Formula  Symmetry  Functional  Volume [Å3/atom]
CaMo2O4  Fd-3m  r²SCAN+U  13.6